DFT results

BaAgSb (10-12) with a Ba3P14 (10-1) overlayer
functional: r2SCAN+rVV10 with HSE06 band edges
valence-band edge of Ba3P14 above that of BaAgSb: -2.15 eV
conduction-band edge of Ba3P14 above that of BaAgSb: -0.0653 eV

ZnAl2Se4 (100) with a cubic ZnS (110) overlayer
functional: r2SCAN+rVV10 with HSE06 band edges
valence-band edge of ZnS above that of ZnAl2Se4: -0.108 eV
conduction-band edge of ZnS above that of ZnAl2Se4: 0.0674 eV

Pm-3m Ca3SnO(110) on F-43m InP(110)
functional: r2SCAN+rVV10 with HSE06 band edges
valence-band edge of Ca3SnO above that of InP: 1.72 eV
conduction-band edge of Ca3SnO above that of InP: 0.578 eV

tetragonal GeO2 (110) with a LaYO3 (001) overlayer, fit 2
functional: r2SCAN+rVV10 with HSE06 band edges
valence-band edge of LaYO3 above that of GeO2: -0.135 eV
conduction-band edge of LaYO3 above that of GeO2: 2.47 eV

tetragonal BaTiO3 (110) with a CuInSe2 (110) overlayer
functional: r2SCAN+rVV10 with HSE06 band edges
valence-band edge of CuInSe2 above that of BaTiO3: 2.70 eV
conduction-band edge of CuInSe2 above that of BaTiO3: 0.157 eV

AgAlTe2 (101) with an AlGaAs2 (100) [zincblende (110)] overlayer
functional: r2SCAN+rVV10 with HSE06 band edges
valence-band edge of AlGaAs2 above that of AgAlTe2: 0.272 eV
conduction-band edge of AlGaAs2 above that of AgAlTe2: 0.0598 eV

Cmc21 Cs2Se3(010) on Fm-3m NiO(100)
functional: r2SCAN+rVV10 with HSE06 band edges
valence-band edge of Cs2Se3 above that of NiO: 0.287 eV
conduction-band edge of Cs2Se3 above that of NiO: -2.70 eV

RbF (100) with a PtAs2 (100) overlayer
functional: r2SCAN+rVV10 with HSE06 band edges
valence-band edge of PtAs2 above that of RbF: 2.49 eV

LiZnP (110) with a CaSe (100) overlayer, fit 2
functional: r2SCAN+rVV10 with HSE06 band edges
valence-band edge of CaSe above that of LiZnP: -1.02 eV
conduction-band edge of CaSe above that of LiZnP: -0.0291 eV

Bi2Te3 (0001) with a Cu2MgSiSe4 (010) overlayer
functional: r2SCAN+rVV10 with HSE06 band edges
valence-band edge of Cu2MgSiSe4 above that of Bi2Te3: -0.276 eV
conduction-band edge of Cu2MgSiSe4 above that of Bi2Te3: 1.58 eV

SnO2 (100) with a Cs2P3 (001) overlayer
functional: r2SCAN+rVV10 with HSE06 band edges
valence-band edge of Cs2P3 above that of SnO2: 3.27 eV
conduction-band edge of Cs2P3 above that of SnO2: 1.81 eV

Fm-3m RbCl(100) on P63/mmc MoSe2(0001)
functional: r2SCAN+rVV10 with HSE06 band edges
valence-band edge of RbCl above that of MoSe2: -1.93 eV
conduction-band edge of RbCl above that of MoSe2: 2.96 eV